{"compound": "nitrogen incorporated in place of oxygen in an amorphous Ga-Zn-O network (Ga-to-Zn ratio of 2 to 1)", "system": "on a fourfold-coordinated O site with Ga (1.85, 2.03 Å) and Zn (2.12, 2.15 Å) neighbors in the defect-free host", "method": "DD-PBE0", "remark": "a learned potential made the glass; not checked against measurements, and a related check on crystals missed; one site in one model", "reaction energy Er for occupying the vacant O site from ½N2 (charge state going from 0 to -1, electron chemical potential at the CBM, negative if downhill) [eV]": -1.11, "reaction energy Er for occupying the vacant O site from ½N2 (charge state going from +2 to -1, electron chemical potential at the CBM, negative if downhill) [eV]": -2.84}
{"compound": "ferroelectric LiNbO3", "system": "point defect Ta_i", "method": "HSE06", "remark": "a lower state may be missing; an unsure finite-size correction; a charge may not be stable; the guest may have taken a host atom's site; this method missed its lab check on levels", "photoluminescence linewidth at 300 K for recombination of a valence-band hole with the defect in charge state +4 [eV]": 0.63}
{"compound": "amorphous-phase Ga2O3", "system": "O atom (bonded to 3 Ga; 2.96 Å from the defect) (the lower in shift of 2 such) at an O vacancy (charge 0; the missing O was bonded to 3 Ga; nearest metals Ga at 1.2 Å, Ga at 1.9 Å, Ga at 2.5 Å, Ga at 3.3 Å and Ga at 3.4 Å)", "method": "r2SCAN", "remark": "not checked against measurements; a learned potential made the glass; includes a lasting rearrangement of the glass; with the core hole its sign may differ", "initial-state oxygen 1s core-electron binding energy minus its mean value in the film without defects [eV]": 0.20, "initial-state O 1s core-level shift (CLS) from the same atom's binding energy in the pristine structure [eV]": 0.18}
{"compound": "two-dimensional CuInP2S6 monolayer of the CuInP2S6 type", "system": "ε_biaxial = +2%, homogeneous +P to −P switching, clamped cell", "method": "r2SCAN+rVV10", "remark": "not checked against measurements", "switching barrier [meV per 10-atom cell]": 276.98}
{"compound": "monoclinic HfO2", "system": "point defect As_O, threefold-coordinated O site, -1 charge state, off-center As, free-carrier scattering neglected, directionally averaged", "method": "r2SCAN + T-matrix and Boltzmann transport", "remark": "this method missed its lab check on dopants that give free carriers; the defect's scattering is probably a little low; the host's anharmonic force constants fit less well than usual", "lattice thermal conductivity at 300 K for a defect concentration of 1 × 10¹⁷ cm⁻³ [W/m·K]": 13.0, "lattice thermal conductivity (LTC) with 1 × 10^18 defects/cm^3 at T = 300 K [W/m·K]": 13.0, "lattice heat conductivity for 1 × 10¹⁹ defects per cubic centimeter at 300 K [W/m·K]": 12.4, "phononic thermal conductivity at 300 K with 1 × 10²⁰ defects per cubic centimeter [W/m·K]": 9.39, "κ_lat(300 K) at a defect concentration of 1×10²¹ cm⁻³ [W/m·K]": 4.57}
{"compound": "one Mg atom on a substrate-free 1T-HfS2 single layer with an isolated S vacancy in the upper atomic plane of S", "method": "RPBE on r2SCAN+rVV10 geometries", "remark": "not checked against measurements; may not be converged; assumes that the spin changes freely", "crossing barrier from the upper face to the lower face, with the landed adatom as initial state [eV]": 2.91, "through-sheet diffusion barrier from below, starting at the landing site [eV]": 2.16}
{"compound": "InP", "system": "V_In-mediated Al_In diffusion, path: the lowest for long-range travel, charge -3", "method": "HSE06", "remark": "the same calculation in r2SCAN missed its lab check", "lowest principal component of the activation elastic dipole tensor, transition state minus the orientation average of the ground state (positive if the crystal expands) [eV]": -5.2, "intermediate principal component of the activation elastic dipole, saddle point minus orientation-averaged ground state (positive if it expands the crystal) [eV]": -3.4, "largest principal value of the saddle-point elastic dipole tensor relative to the orientationally averaged ground-state dipole tensor (positive for lattice expansion) [eV]": 3.7}
{"compound": "SiMe3Cl adsorbed on TiN(111), with a full layer of O in the places of the next N, and H on one O in three", "system": "adsorbed as the whole molecule, 1.08 per square nanometre", "method": "r2SCAN+rVV10", "remark": "not checked against measurements; an idealized termination", "adsorption energy (negative if bound) [eV]": -0.61}
{"compound": "adsorbate-free W (110) facet", "system": "surface W atom (bonded to 10 W, and to 2 O of the adsorbate; 0.1 Å above the adsorbate-free surface's top heavy atom; one of 2 alike) beside reacted O3 (split into 3 × O (on W)), adsorption density 0.88 nm⁻²", "method": "RPBE ΔSCF on r2SCAN+rVV10 geometries", "remark": "its lab check passed, but had no case like this; other products may be lower", "binding energy of the W 4f7/2 photoemission line (zero at the Fermi level, calibrated using one measured line) [eV]": 31.61, "XPS chemical shift of W 4f7/2 from the substrate component [eV]": 0.22}
{"compound": "pre-reaction adduct of MoOF4 and SiH3OSiOSiH3 on the gas-phase pathway to MoO(SiF(OSiH3)2)F3", "system": "singlet; second reactant: a molecular model of a twofold Si, which is a silylene; surface modeled: silica", "method": "PW6B95-D3(BJ)//ωB97X-D3(BJ)", "remark": "not checked against measurements", "enthalpy at 298 K with respect to the infinitely separated reactants [kJ mol⁻¹]": -51.2}
{"compound": "gaseous AlEtCl", "system": "name: chloro(ethyl)aluminium", "method": "ωB97X-D3(BJ)", "Hirshfeld charge of the aluminum atom [e]": 0.39, "Hirshfeld (stockholder) charge of the coordinated ethyl group [e]": -0.15, "Hirshfeld charge of the chlorine atom [e]": -0.23, "Hirshfeld spin population on the Al atom": 0.76, "ethyl group Hirshfeld spin population": 0.17, "Hirshfeld spin population on the Cl atom": 0.08}
{"compound": "β-Si3N4(0001) slab carrying 6.0 OH and 6.0 NH surface groups per nm²", "system": "bis(dimethylamino)dimethylsilane adsorbed, 1.50 nm² of surface per supercell", "method": "r2SCAN+rVV10", "remark": "the slab has a lower form", "dipole moment change per cell upon adsorption (positive end outward = positive) [e Å]": 0.75, "ZPVE contribution to the adsorption energy [eV]": 0.02, "harmonic adsorption entropy at 250 °C and 1 bar [J/(mol K)]": -194}